Computed values

crystal; symmetry; functional; shear modulus G [GPa]; elastic modulus [GPa]; ν; density [g/cm^3]; bulk modulus under hydrostatic loading [GPa]; universal anisotropy index A^U
AsScTeY; R3m, #160; r2SCAN+rVV10; 50.6; 125; 0.23; 5.66; 77.4; 0.17